Computed values

crystal & space group & functional & formation energy [eV atom⁻¹] & experimental value \\
\hline
BaCoN & P4/mmm & r2SCAN+rVV10 & -0.56 & - \\
Ag3CrO4 & Amm2 & r2SCAN+U & -0.87 & - \\
HgAgTlO2 & C2/c & r2SCAN+rVV10 & -0.46 & - \\
Cr2KF5 & P4/mmm & r2SCAN+U+rVV10 & -2.80 & - \\
MnK4N3 & C2/m & r2SCAN meta-GGA & -0.26 & - \\
scandium metaphosphate & R32 & r2SCAN meta-GGA & -2.67 & - \\
RuCrCa2O6 & P21/c & r2SCAN meta-GGA & -2.38 & - \\
Sr3Rh4As4 & R3 & r2SCAN meta-GGA & -0.76 & - \\
CrRbBr3 & Pm-3m & GGA-PBE & -1.10 & - \\
PtNiF6 & R-3 & r2SCAN+U & -1.86 & - \\
Fe3Sr2O6I & Fmm2 & r2SCAN meta-GGA & -2.11 & - \\
BiPdAc & F-43m & r2SCAN+rVV10 & -1.03 & - \\
SrO2 & I4/mmm & GGA-PBE & -1.87 & formation enthalpy = -633.4 kJ/mol, or -2.188 eV/atom (298 K) \\
NiMg2Sc4Si3 & Amm2 & r2SCAN meta-GGA & -0.61 & - \\
FeCrCsP2 & I-4m2 & GGA-PBEsol & -0.46 & - \\
ZrY2O2S2 & P63/mmc & r2SCAN meta-GGA & -2.99 & - \\
caesium nitrate & P63mc & r2SCAN+rVV10 & -1.11 & CsNO3 (P31): formation enthalpy = -506 kJ/mol (298 K) \\
lutetium tellurate & P212121 & r2SCAN meta-GGA & -2.74 & - \\
CuFeO5As & C2/c & r2SCAN+rVV10 & -1.30 & - \\
MgZr5Cu2 & P4/mmm & r2SCAN meta-GGA & -0.03 & - \\
BeTlCl4 & P-3 & rev-vdW-DF2 & -1.24 & - \\
TiNaAs & P4/nmm & r2SCAN meta-GGA & -0.72 & - \\
RbMnCl4 & Amm2 & r2SCAN+U+rVV10 & -1.58 & - \\
TiMnO4 & C2/m & r2SCAN+U & -2.52 & - \\
Ni3K2S4 & Fddd & r2SCAN+rVV10 & -0.86 & - \\
AlRh4Mn2Ge & P4/nmm & r2SCAN meta-GGA & -0.74 & - \\
IrRhFe & P4mm & r2SCAN meta-GGA & -0.10 & - \\
MnCeO3 & Pnma & r2SCAN meta-GGA & -2.98 & - \\
Ga2Ni3Y & P6/mmm & r2SCAN meta-GGA & -0.55 & - \\
Ge5As2S5 & P3m1 & GGA-PBE & -0.18 & - \\
OsLiO4 & P2/c & r2SCAN+rVV10 & -1.39 & - \\
In4Rh4La & P4/nmm & r2SCAN meta-GGA & -0.60 & - \\